[PBEsol+SOC] ZrAuGa (F-43m), -0.75% uniaxial strain along [001]: calculated smallest direct gap = 0.415 eV
[DFT-PBEsol] PtAgCu (I4mm), on the lattice of AuAgCu: resistivity at 300 K = 4.0 μΩ cm
[DFT-HSE06] Mg₃Zn₂O₅ (No. 166): lattice constant a = 2.995 Å, lattice constant c = 36.57 Å, density = 4.974 g/cm³, mean distance to the nearest neighbour = 2.107 Å
[MN15-L] NaBC (No. 187): calculated band gap = 0.27 eV
[DFT-HSE06] Zn4SeS2Te (Cm), +3.6% uniaxial strain along [100], other dimensions held: calculated smallest direct gap = 1.479 eV, energy relative to the unstrained cell = 9.569 meV/atom, uniaxial stress, positive in tension = 3.624 GPa
[DFT-r2SCAN] Ti2RhSi2 (P4/mbm): calculated band gap = 0.00 eV
[DFT-PBEsol] RhAsSe (No. 198): volume = 17.3 Å³ per atom
[DFT-PBEsol] Mg₄SeTe₃ (No. 160), under biaxial strain of -0.8% in the (0001) plane: calculated smallest direct gap = 1.867 eV
[OFR2] Pd₆CuNiZn₄ (No. 139) (remark: doubtful: it includes the strain energy of another functional's geometry): energy of formation = -0.39 eV per atom
[DFT-r2SCAN] Mg₆S₅Te (No. 8): density = 2.469 g/cm³, mean distance to the nearest neighbour = 2.473 Å, lattice constant a = 21.27 Å, lattice constant b = 4.099 Å, lattice constant c = 7.090 Å, β of the conventional cell = 109.3 °
[DFT-r2SCAN] CaO₂ (No. 71), under biaxial strain of -1.5% in the (100) plane: lowest optical phonon at the zone centre (negative if imaginary) = 232.1 cm⁻¹, mean lattice thermal conductivity at 300 K = 18.10 W/(m K), mean lattice thermal conductivity at 300 K with a single isotope of each element = 18.30 W/(m K)
[DFT (LDA)] RbBrF2 (P63/mmc), +0.75% shear strain between [0001] and [1-100]: calculated band gap = 2.69 eV